Calculated properties

Q: What does LAK on r2SCAN geometries give for an O atom (bonded to 1 In and 3 Zn; 3.29 Å from the defect) at interstitial H (charge -1; as a hydroxyl; nearest metals Zn at 2.5 Å, Zn at 2.6 Å, In at 2.6 Å, In at 2.8 Å and Ga at 2.8 Å) in amorphous In-Ga-Zn-O (In:Ga:Zn = 2:1:1) (remark: such values missed their lab check; a learned potential made the glass; metals trap two of the electrons, and in HSE06 such forms are almost never as stable as charge +1; includes a lasting rearrangement of the glass)?
A: The ¹⁷O quadrupolar coupling constant C_Q is -2.05 MHz.

Q: What does r2SCAN give for an O atom (bonded to 2 Ga and 1 Zn; 1.82 Å from the defect) at interstitial H (charge -1; as a hydroxyl; nearest metals Ga at 2.4 Å, Zn at 2.5 Å, Zn at 2.6 Å, Ga at 2.8 Å and Ga at 3.0 Å) in amorphous In-Ga-Zn-O (In:Ga:Zn = 1:1:4) (remark: such values missed their lab check; a learned potential made the glass; it may ionize in a larger cell; metals trap two of the electrons, and in HSE06 such forms are almost never as stable as charge +1)?
A: The ¹⁷O quadrupolar coupling constant C_Q is 4.59 MHz and the quadrupolar asymmetry parameter ηQ is 0.46.

Q: What does HSE06 on r2SCAN geometries give for an O atom (bonded to 2 In and 1 Ga; 3.64 Å from the defect) at an O vacancy (charge +2; the missing O was bonded to 1 In and 1 Ga; nearest metals In at 2.4 Å, Ga at 2.5 Å, In at 3.0 Å, Ga at 3.3 Å and Zn at 3.3 Å) in amorphous InGaZnO4 of low density (4.75 g/cm³) (remark: such values missed their lab check; a learned potential made the glass; includes a lasting rearrangement of the glass)?
A: The ¹⁷O quadrupolar coupling constant C_Q is 5.62 MHz.

Q: What does HSE06 on r2SCAN geometries give for an O atom (bonded to 2 In and 1 Ga; 2.63 Å from the defect) at an O vacancy (charge +2; the missing O was bonded to 4 In; nearest metals In at 2.2 Å, In at 2.4 Å, In at 2.4 Å, In at 2.4 Å and Zn at 3.6 Å) in amorphous In-Ga-Zn oxide (In:Ga:Zn = 5:1:3) (remark: such values missed their lab check; a learned potential made the glass)?
A: The ¹⁷O quadrupolar coupling constant C_Q is 5.91 MHz.

Q: What does HSE06 on r2SCAN geometries give for an O atom (bonded to 3 In and 1 Zn; 3.73 Å from the defect) at an O vacancy (charge +2; the missing O was bonded to 1 In and 3 Zn; nearest metals Zn at 2.2 Å, Zn at 2.6 Å, In at 2.7 Å, Zn at 2.7 Å and Zn at 3.3 Å) in amorphous In-Ga-Zn-O (In:Ga:Zn = 3:1:1) (remark: such values missed their lab check; a learned potential made the glass)?
A: The ¹⁷O quadrupolar coupling constant C_Q is 2.90 MHz.

Q: What does LAK on r2SCAN geometries give for an O atom (bonded to 3 Ga; 2.98 Å from the defect) at an O vacancy (charge 0; the missing O was bonded to 2 Ga and 1 Zn; nearest metals Ga at 1.5 Å, Ga at 1.6 Å, Zn at 2.1 Å, Zn at 3.4 Å and Ga at 3.5 Å) in amorphous In-Ga-Zn-O (In:Ga:Zn = 1:2:1) (remark: such values missed their lab check; a learned potential made the glass)?
A: The ¹⁷O quadrupolar coupling constant C_Q is 4.17 MHz.

Q: What does LAK on r2SCAN geometries give for an O atom (bonded to 2 In and 2 Zn; to 2 In and 1 Zn without the defect; 3.82 Å from the defect) at interstitial H (charge -1; as a hydroxyl; nearest metals Ga at 2.4 Å, Ga at 2.5 Å, Zn at 2.6 Å, Zn at 2.7 Å and In at 2.8 Å) in amorphous In-Ga-Zn-O (In:Ga:Zn = 1:3:2) (remark: such values missed their lab check; a learned potential made the glass; metals trap two of the electrons, and in HSE06 such forms are almost never as stable as charge +1)?
A: The ¹⁷O quadrupolar coupling constant C_Q is 3.55 MHz.

Q: What does LAK on r2SCAN geometries give for an O atom (bonded to 3 Ga; 2.42 Å from the defect) at interstitial H (charge +1; as a hydroxyl; nearest metals Ga at 2.5 Å, Ga at 2.6 Å, Ga at 2.9 Å, Ga at 3.0 Å and Ga at 3.3 Å) in Ga2O3 in the amorphous state (remark: such values missed their lab check; a learned potential made the glass)?
A: The ¹⁷O quadrupolar coupling constant C_Q is 4.86 MHz.